Computed values

rhombohedral Th2Ti2Fe15 (#166) was studied in DFT (r2SCAN), where its density equals 8.42 g/cm³, its energy above competing phases equals 34 meV/atom, its cohesive energy equals 4.84 eV/atom and its states at Fermi level equals 0.70 per eV per atom.
trigonal Cu3FeF6 (#162) was studied in r2SCAN+U, where its density equals 4.63 g/cm³ and its energy above competing phases equals 161 meV/atom.
Within DFT (r2SCAN), rhombohedral copper oxyselenite (#160) is found to have a density of 4.84 g/cm³, an energy above competing phases of 134 meV/atom and a cohesive energy of 3.75 eV/atom.
orthorhombic Ir5Pd2P3 (#63) was studied in DFT (r2SCAN), where its density equals 14.55 g/cm³, its energy above competing phases equals 6 meV/atom, its cohesive energy equals 5.86 eV/atom and its states at Fermi level equals 0.29 per eV per atom.
cubic MgFe2 (#227) was studied in DFT-PBE, where its density equals 5.52 g/cm³, its energy above competing phases equals 94 meV/atom, its cohesive energy equals 3.68 eV/atom and its states at Fermi level equals 1.10 per eV per atom.
Within DFT (r2SCAN), cubic Os2MnSi (#225) is found to have a density of 14.90 g/cm³, an energy above competing phases of -91 meV/atom, a cohesive energy of 6.35 eV/atom and a states at Fermi level of 0.45 per eV per atom.
Ti6Ni16Si7 (Fm-3m) was studied in DFT (r2SCAN), where its density equals 6.94 g/cm³, its energy above competing phases equals -72 meV/atom, its cohesive energy equals 5.39 eV/atom and its states at Fermi level equals 0.58 per eV per atom.
Within DFT (r2SCAN), smithsonite (ZnCO3) (R-3c) is found to have a density of 4.46 g/cm³ and a cohesive energy of 5.10 eV/atom. Measurements on it find a density of 4.42 g/cm³.
Within DFT-PBE, rhombohedral Mg5Be2B13 (#166) is found to have a density of 2.59 g/cm³, an energy above competing phases of 113 meV/atom, a cohesive energy of 4.82 eV/atom and a states at Fermi level of 0.16 per eV per atom.
Pt8B (Fm-3m) was studied in DFT (r2SCAN), where its density equals 19.80 g/cm³, its energy above competing phases equals 54 meV/atom, its cohesive energy equals 5.78 eV/atom and its states at Fermi level equals 1.07 per eV per atom.
BaCo2S2 (I4/mmm) was studied in DFT (r2SCAN), where its density equals 5.82 g/cm³, its energy above competing phases equals 211 meV/atom, its cohesive energy equals 4.44 eV/atom and its states at Fermi level equals 0.59 per eV per atom.
monoclinic Li2SiTeO6 (#5) was studied in DFT (r2SCAN), where its density equals 4.35 g/cm³ and its cohesive energy equals 4.76 eV/atom.
Within DFT (r2SCAN), cubic Mn2HfAl (#225) is found to have a density of 8.43 g/cm³, a cohesive energy of 4.30 eV/atom and a states at Fermi level of 0.799 per eV per atom.
Within DFT-PBE, CeCuOSe (P4/nmm) is found to have a density of 7.06 g/cm³, an energy above competing phases of 52 meV/atom, a cohesive energy of 5.31 eV/atom and a states at Fermi level of 1.61 per eV per atom.
Within r2SCAN+rVV10, hexagonal RbHgCl3 (#194) is found to have a density of 4.54 g/cm³ and a cohesive energy of 2.52 eV/atom.
RaBa3Nb2O9 (P321) was studied in DFT-PBEsol, where its density equals 6.41 g/cm³.